Computed values

| formula | case | theory | r(O–H) for the most positive H [angstrom] | E_ZPE [kJ mol⁻¹] | Cu coordination number |
|---|---|---|---|---|---|
| aqueous-phase [Cu(C₂H₇NO)₂(H₂O)₂]2+ | octahedral, doublet, ligand bound by 2 alcohol OH and 2 amine N, protonated at coordinated alcohol O ×2; ligand, in any protonation state: ethanolamine | B3LYP-D4/C-PCM with no outer waters | 0.971 | 659.2 | 6 |